compound & case & method & remark & ¹⁷⁷Hf A-tensor eigenvalue of smallest magnitude [MHz] & hafnium-177 hyperfine interaction tensor eigenvalue with the middle absolute value [MHz] & ¹⁷⁷Hf A-tensor eigenvalue of largest magnitude [MHz] \\
\hline
m-HfO2 & Hf-site Lu next to Hf-site In (LuHf–InHf), charge -1, spin 1/2, about C1 symmetry, nucleus: Hf with 7 O at 2.05 to 2.21 Å, 2.1 Å from the atom with the most spin & HSE & this charge is never the stable one; the isotropic part lacks core polarization & -20.3 & -21.5 & -23.4 \\